compound; space group; functional; bulk modulus [GPa]
TiNi2Zn; Pmmm; optB88-vdW; 175
Al6PAs3Sb2; P3m1; PET-OMat-S (machine-learned potential); 60
Sn4SSeTe2; Pm; PET-OMAD-S (machine-learned potential); 32
NiCu2; Fm-3m; MACE-MPA-0 (machine-learned potential); 98